Crystal, Symmetry, Case, Method, Result
Bi2Te3 (dibismuth tritelluride), -, free-standing 2D crystal, DFT (LDA), electron affinity (EA) 4.59 eV
Cd5HgS5Se, P31m, -, DFT-PBEsol, mean atomic volume 25.3 A^3/atom